Calculations on AlGaO3 [R-3, #148] with BLYP (remark: doubtful: it includes the strain energy of another functional's geometry) yield a ΔE relative to the R3c configuration of 17.04 meV per atom. Calculations on NbAgS3 [R3, #146] (R3 ordered phase, 75% dissimilar pairs) with MACE-MPA-0 (machine-learned potential) yield a ΔE relative to the R3c configuration of -40.84 meV per atom. Calculations on NbLiO3 [R3, #146] (R3 ordered phase, 71% dissimilar pairs) with PBE (remark: doubtful: it includes the strain energy of another functional's geometry) yield a ΔE relative to the R3c configuration of 80.65 meV per atom. Calculations on ScAlO3 [R32] (R3 order with 29% unlike pairs) with HSE03 (remark: doubtful: it includes the strain energy of another functional's geometry) yield a ΔE relative to the R3c configuration of 38.74 meV per atom. Calculations on GaScO3 [R32, #155] (R32 ordered phase, 12% dissimilar pairs) with HSE06 (remark: doubtful: it includes the strain energy of another functional's geometry) yield a ΔE relative to the R3c configuration of 4.296 meV per atom.